hexagonal Sn-Cu compound SnCu (P6/mmm) by HSE06 (remark: doubtful: it includes the strain energy of another functional's geometry) => energy relative to the P63/mmc phase 75.76 meV atom⁻¹
cubic La-Al compound LaAl$_{3}$ (Pm$\bar{3}$m) by vdW-DF2 => energy relative to the P63/mmc phase 175.5 meV atom⁻¹
orthorhombic Mo-Ru compound MoRu$_{3}$ (Pmm2) by LDA (remark: doubtful: it includes the strain energy of another functional's geometry) => energy relative to the P63/mmc phase 36.51 meV atom⁻¹
cubic barium oxide (BaO) (F$\bar{4}$3m) by r²SCAN-L => energy relative to the P63/mmc phase 76.99 meV atom⁻¹